DFT results

We ran DFT-HSE06 on WDyB$_{4}$ (space group Pbam) and found that its formation energy per atom is -0.65 eV/atom.

We ran r²SCAN+U on a neutral Ti vacancy in La2MnTiO6 (space group P21/c) and found that its M$_{tot}$(with vacancy) − M$_{tot}$(pristine) is 0.00 μ_B.

When Y4MgS2 (space group Cmcm) is calculated with DFT-r2SCAN, the bulk modulus B$_{0}$ is 64 GPa.

We ran DFT-r2SCAN on Ta$_{3}$YN$_{6}$ (space group Pmc2$_{1}$) and found that its magnetic moment is 0.00 μ_B/atom.

We ran DFT-r2SCAN on V$_{2}$Nb$_{4}$Si$_{5}$(1 2 1) surface (space group Ibam) and found that its surface energy σ is 2.38 J/m².

When SbS(0 1 1) surface (space group P2$_{1}$/c) is calculated with r²SCAN+rVV10, the surface energy σ is 0.19 J/m².

When Ni$_{4}$Nb$_{4}$Si$_{7}$(5 0 1) surface (space group I4/mmm) (NSP calculation) is calculated with DFT-r2SCAN, the surface energy σ is 2.14 J/m².

We ran DFT-r2SCAN on ZnNiSb$_{2}$ (space group P$\bar{3}$m1) and found that its magnetic moment is 0.00 μ_B/atom.

We ran HSE06+D3 on SnBeAg$_{2}$S$_{4}$ (space group I$\bar{4}$) (anion: S) and found that its ΔE$_{hydrolysis}$ (to H$_{2}$S) is -0.95 eV per H₂O.

We ran DFT-r2SCAN on cobalt diperchlorate (Co(ClO$_{4}$)$_{2}$) (space group R$\bar{3}$) and found that its V/N is 13.4 Å3/atom.

We ran DFT-r2SCAN on FeDySi (space group P4/nmm) and found that its volumetric mass density is 7.58 g/cc, its energy above the convex hull of competing phases is 49 meV atom⁻¹ and its D(E$_{F}$) is 0.84 per eV per atom.

We ran DFT-r2SCAN on AlB2-type manganese diboride and found that its formation energy per atom is -0.34 eV/atom. In the lab, it shows a formation enthalpy of -94.2 kJ/mol (298 K).

We ran DFT-r2SCAN on Cr$_{3}$CN (space group Cmcm) and found that its formation energy per atom is -0.22 eV/atom.

When the point defect V$_{\mathrm{Ni}}^{×}$ in Pt$_{4}$Ni$_{5}$ (space group I4/mmm) (Ni-rich) is calculated with DFT-r2SCAN, the ΔE$_{f}$ is 1.23 eV.

We ran DFT-r2SCAN on GaSrGeH (space group P3m1) and found that its volumetric mass density is 5.00 g/cc, its energy above the convex hull of competing phases is -51 meV atom⁻¹ and its cohesion energy is 3.30 eV/atom.

We ran DFT-PBEsol on MoTi$_{5}$N$_{6}$ (space group C2/m) and found that its bulk modulus B$_{0}$ is 313 GPa.